DFT results

| formula | symmetry | functional | result |
|---|---|---|---|
| Al2GeS4 | No. 12 | r2SCAN | E above hull 96 meV/atom; cohesive energy (E_coh) 4.15 eV/atom; ρ_calc 3.15 g/cm³ |
| NbS2F2 | No. 2 | r2SCAN+rVV10 shifted to the HSE06 gap | calculated absorption threshold measured from the band-gap energy 0.09 eV; direct optical absorption onset E_onset at 10 μm⁻¹ 3.93 eV; direct-transition absorption coefficient α(589 nm) 0.00 per μm; ideal solar cell efficiency η (thickness L = 0.5 μm, direct absorption) 7.9 % |